First-principles data

Task: estimate the PBEsol ΔSCF on r2SCAN+rVV10 geometries result for a surface Ru atom (bonded to 9 Ru, and to O and C of the adsorbate; level with the adsorbate-free surface's top heavy atom) beside reacted W(CO)6 (split into C5O5W (on Ru) and CO (on Ru)) on bare Ru(0001) (coverage 0.99 per nm²) (remark: its lab check passed, but had no case like this; other products may be lower).
Answer: Ru 3d5/2 XPS peak position on a Fermi-referenced binding-energy scale calibrated with one measured line 279.89 eV and Ru 3d5/2 binding energy shift relative to the substrate peak -0.11 eV